Calculations on rhombohedral Al3Rh3Si (R-3m) with DFT (r2SCAN) yield a bulk elastic modulus of 186 GPa.